{"compound": "Au2 Bi1 Sn1", "space_group": "P-6m2, #187", "system": "P-6m2 ordering, 50% unlike pairs", "method": "PET-OMat-S (machine-learned potential)", "bulk modulus [GPa]": 67}
{"compound": "Ba2 O5 Sc2", "space_group": "P4/mmm, #123", "system": "under 3 GPa pressure", "method": "r2SCAN", "mean electron effective mass [m_e]": 0.72}
{"compound": "Fe3 Mn1 Ni1 Pd3", "space_group": "Pmm2, #25", "system": "+1.6% (001) biaxial strain", "method": "r2SCAN", "remark": "doubtful: the average over energy may be far from the value at the Fermi level itself, and can even change the other way", "density of states within about 0.2 eV of the Fermi level [states/eV per atom]": 0.599}
{"compound": "Ga1 Mn1 Pd2", "space_group": "Fm-3m, #225", "method": "PBEsol", "volume [Å³/atom]": 14.2}
{"compound": "Sr2Cu2MgO2Se2", "space_group": "I4/mmm", "method": "HSE06", "calculated band gap [eV]": 2.60}
{"compound": "MnAu2Sn", "space_group": "Fm-3m", "system": "-0.75% uniaxial strain along [111]", "method": "PBEsol", "volume [Å³/atom]": 17.9}
{"compound": "Ti3InN", "space_group": "Pm-3m", "method": "r2SCAN", "formation energy [eV/atom]": -0.98}
{"compound": "Fe4 Ga3 Ge1", "space_group": "R3, #146", "method": "MACE-MPA-0 (machine-learned potential)", "volume [Å³/atom]": 13.3}
{"compound": "boron tribromide", "space_group": "P63/m, #176", "system": "under 8 GPa pressure", "method": "HSE06+D3", "volume [Å³/atom]": 21.8}
{"compound": "Ag2 Cd1 Se4 Si1", "space_group": "I-42m, #121", "method": "r2SCAN", "bulk modulus [GPa]": 55}
{"compound": "C3 Lu1 N6 Sc1", "space_group": "Cm, #8", "method": "HSE06+BSE", "remark": "doubtful", "binding energy of the lowest direct exciton [eV]": 0.767, "energy of the lowest bright exciton [eV]": 2.717}
{"compound": "Al1 Ga1 S1 Se2", "space_group": "Cm, #8", "system": "Cm ordering, 71% unlike pairs", "method": "rSCAN", "remark": "doubtful: it includes the strain energy of another functional's geometry", "energy relative to the Cc order [meV/atom]": 0.160}